Computed values

- epsilon-CoSi, (001) in-plane biaxial strain of -0.5%: GFN1-xTB (tight binding) atomic volume 11 Å^3/atom
- ordered AlSe0.5S0.5, atomically thin sheet, in-plane strain: +1.5%, biaxial: hybrid DFT (HSE06) theoretical lowest direct band-gap energy E_dir 3.479 eV